DFT results

Q: What does transition-state theory on HSE06-D3(BJ)//r²SCAN+rVV10 give for the reaction Sn-O-H* + SiCl4 → Sn-O-SiCl3* + HCl (next cycle's ligand exchange; following O-H* + SnCl4 → O-SnCl3* + HCl and then O-SnCl3* + H2O → O-SnCl2(OH)* + HCl and then O-SnCl2(OH)* + H2O → O-SnCl(OH)2* + HCl and then O-SnCl(OH)2* + H2O → O-Sn(OH)3* + HCl; the grafted Sn is bonded to one O and one OH of the surface) on α-cristobalite SiO2(101) surface with 4.9 single silanol groups/nm² (cell area 1.63 nm²) (remark: r2SCAN+rVV10 missed its lab check on barriers; a higher saddle may lie on the way; the starting surface has a lower form)?
A: The log10 of the pseudo-first-order rate constant (s⁻¹) for reaction of a free site with the gas at 1 Torr and 100 °C is 1.4, the log10 of the pseudo-first-order rate constant (s⁻¹) for reaction of a free site with the gas at 1 Torr and 200 °C is 1.2, the log10 of the pseudo-first-order rate constant (s⁻¹) for reaction of a free site with the gas at 1 Torr and 300 °C is 1.1, the log10 of the pseudo-first-order rate constant (s⁻¹) for reaction of a free site with the gas at 1 Torr and 400 °C is 1.0, the log10(kf/s⁻¹) at 100 °C starting from the adsorbed pre-reaction complex is 5.0 and the log10(kf/s⁻¹) at 200 °C starting from the adsorbed pre-reaction complex is 6.3.